DFT results

[optB88-vdW] PtMn2Mo (P4/mmm) (remark: doubtful): energy of formation = -0.13 eV/atom
[PBEsol] Ca3SrGe4 (Cm): lowest optical phonon at the zone centre (negative if imaginary) = 86.93 cm⁻¹
[PBEsol] Al2GaIr (Cmcm), in the unit cell of CoGaAl2: electron-phonon coupling constant λ = 0.507, electrons' mean free path at 300 K = 7.428 nm
[PBEsol+D3(BJ)] Na5BrI4 (I4/mmm): hole mass (harmonic mean over directions) = 0.833 m_e